With r2SCAN meta-GGA, we obtain for antimony-121 Mössbauer spectra of ZrTiSbAs (space group P-6m2, hexagonal) a mean isomer shift against InSb of 1.23 mm/s.

With r2SCAN meta-GGA, we obtain for Zr2TaMo3 (space group R-3m, rhombohedral) a states at the Fermi level per eV per atom of its element (Zr 4d) of 0.55, a states at the Fermi level per eV per atom of its element (Ta 5d) of 0.66 and a states at the Fermi level per eV per atom of its element (Mo 4d) of 0.42.

Calculations on Pd7InGe2 (space group I4/mmm, tetragonal) with r2SCAN meta-GGA yield a shear modulus of 48.8 GPa, a Young's modulus of 133 GPa, a Poisson ratio of 0.36, a density of 10.3 g/cm³, a hydrostatic bulk modulus of 158 GPa and a universal anisotropy index of 0.38.

With r2SCAN meta-GGA, we obtain for SrFeZr2N4 (space group Cmcm) a nearest neighbours (Fe–N) of 1.90 Å, a nearest neighbours (Zr–N) of 2.13 Å and a nearest neighbours (Sr–N) of 2.59 Å.

With r2SCAN meta-GGA, we obtain for Sc4RhZn2Ga (space group R-3m, rhombohedral) a formation energy of -0.65 eV/atom.

Calculations on RaPrCuS3 (space group Cmcm) with r²SCAN+rVV10 (remark: 4f levels left out) yield an energy above hull of 0.0 meV/atom, a density of 5.78 g/cm³ and a formation energy with spin-orbit coupling of -1.903 eV/atom.

With r2SCAN meta-GGA, we obtain for Sr2MgIn4Al3 (space group P-4m2, tetragonal) a unscreened plasma energy of free electrons of 4.01 eV, a least unscreened plasma energy over polarisations of 1.99 eV, a lowest plasmon of 11.59 eV, a sunlight absorbed by an opaque piece of 40 %, a daylight through a 10 nm film of 15 % and a width of hyperbolic range of 0.16 eV.

With r2SCAN meta-GGA, we obtain for CaZrNbIr2 (space group I-4m2) a states at the Fermi level per eV per atom of its element (Ca 3d) of 0.26, a states at the Fermi level per eV per atom of its element (Zr 4d) of 0.54, a states at the Fermi level per eV per atom of its element (Nb 4d) of 0.90 and a states at the Fermi level per eV per atom of its element (Ir 5d) of 0.20.